First-principles data

Compound  Case  Functional  Remark  Result
clean RuAl(110) with adsorbed SF$_{4}$  not dissociated, surface concentration 1.00E14 cm-2  rev-vdW-DF2  the same calculation in r2SCAN+rVV10 missed its lab check; at best metastable, as a reacted form is lower in r2SCAN+rVV10  adsorption energy, negative when adsorption is favourable -0.22 eV
gaseous SiCl(OH)3  name: chlorotrihydroxysilane  binary-encounter-Bethe (BEB) theory on Hartree-Fock orbitals with an ωB97M-V threshold  not checked against measurements  total electron-impact ionization cross section at the peak 10.3 Å²; electron kinetic energy at the ionisation cross-section peak (E$_{peak}$) 87 eV
tmeda adsorbed on Co/Si-terminated CoSi(100) precovered with 15.4 Si per nm²  1.56 nm² cell, tmeda: tetramethylethylenediamine  RPBE//rev-vdW-DF2  the same calculation in rev-vdW-DF2 missed its lab check on clean surfaces; the surface itself rearranges; an adsorbed state may be short-lived; the layer is metastable  surface binding energy of the adsorbate, E$_{b}$ (negative if bound) 0.32 eV
Ga-Zn-O in the amorphous phase (Ga:Zn at. ratio 2:1)  Ga atom (bonded to 4 O at 1.82 to 1.93 Å) (the lower in coupling of 2 such), melt-quench model no. 2, without defects  HSE06 on r2SCAN geometries  such values missed their lab check; a learned potential made the glass  NQCC C_Q for Ga-71 24.0 MHz
the reaction (Cp)* → cyclo[CCHCHCHCH]* + H* on Rh(111) precovered with 4.0 CO per nm²  1.01 nm² cell  harmonic transition-state theory on rev-vdW-DF2  this method missed its lab check on clean surfaces' barriers  log10 k$_{f}$(200 °C) in s⁻¹ 1.9; log10 k$_{f}$(300 °C) in s⁻¹ 3.9; log10 k$_{f}$(400 °C) in s⁻¹ 5.3; log10(k$_{rev}$/s⁻¹) at 300 °C, per site at unit coverages 9.7
(111) face of TiN with a full O adlayer, one-third H-capped, occupying the positions of the missing next N layer  C atom (in C4HF5, which has no bond to the surface; bonded to 2 F and C; one of 2 alike) of reacted hexafluorobutadiene (split into C4HF5 (with H from the slab, with no bond to the surface) and HF (with H from the slab, with no bond to the surface)), adsorbed at an areal density of 1.08/nm²  PBEsol ΔSCF on r2SCAN+rVV10 geometries  its lab check passed, but had no case like this; an idealized termination; other products may be lower; a charge-transfer final state, so the main line may lie higher  binding energy of the C 1s photoemission line (zero at the Fermi level, calibrated using one measured line) 288.49 eV
gallium-doped Hf$_{0.5}$Zr$_{0.5}$O$_{2}$ in the polar Pca2_1 phase, Ga on 6.25% of cation sites with compensating V_O on 1.56% of O sites  (001) thin film under -2% epitaxial strain, equal biaxial, one Hf$_{15}$Zr$_{15}$Ga$_{2}$O$_{63}$ SQS supercell, single-domain, Cartesian 1 along the longest lattice vector of the polar cell, 3 along +P with fluorite as the zero of polarization  GGA-PBEsol  not checked against measurements  piezoelectric charge constant d$_{33}$,f of a clamped film, perpendicular to the film plane -0.82 pm/V
α-SiO$_{2}$(0001) (quartz) with 9.7 geminal Si–OH groups per nm²  surface Si atom (bonded to 3 O, and to O of the adsorbate; 1.0 Å below the adsorbate-free surface's top heavy atom) beside reacted atomic O (turned into HO2 (with OH from the slab, on Si)), adsorbed at an areal density of 0.70/nm²  r2SCAN+rVV10  other products may be lower  shortest Si–O bond length 1.61 Å; length of the longest silicon–oxygen bond 1.62 Å; substrate–adsorbate bond distance d(Si–O) 1.65 Å
4H-carborundum  cobalt-for-silicon substitution, global-minimum configuration found for each charge state  r²SCAN  not checked against measurements  V$_{rel}$ (q = -2, E$_{F}$ = VBM) 4.5 Å³; relaxation volume in charge state -2 with the Fermi level at the conduction band minimum 3.8 Å³; slope of defect formation energy vs. (001) biaxial tensile strain, charge state -2, Fermi level at VBM -48 meV/%; ∂E$_{form}$/∂ε for [100] uniaxial loading with free lateral relaxation, tensile strain positive, charge -2, Fermi energy at the VBM -19 meV/%
reaction [Ge(OH)$_{4}$] + H$_{3}$PO$_{4}$ ⇌ [Ge(H$_{2}$PO$_{4}$)(OH)$_{3}$(H$_{2}$O)] in aqueous solution  ligand, in any protonation state: phosphate  r2SCAN-D4/SMD//B3LYP-D4 with 12 explicit outer waters  not checked against measurements, and ωB97M-V/SMD's mean absolute error on binding constants is 1.8 log units  log K at 25 °C -2.2
gas-phase reaction [BaCl2]2 → 2 BaCl2  -  a collision-limit estimate on r2SCAN-D4//PBE0-D3(BJ)  not checked against measurements  log10 of an upper bound on the high-pressure rate constant in s⁻¹ at 200 °C -5.6; log10 of an upper bound on the high-pressure rate constant in s⁻¹ at 300 °C -1.4; log10 of an upper bound on the high-pressure rate constant in s⁻¹ at 400 °C 1.6
removal of one hydrogen atom from an isolated Ta(O)H molecule to leave TaO  -  PBE0-D3(BJ)//ωB97X-D3(BJ)  not checked against measurements; a ground state's spin is unsure  D_0 2.66 eV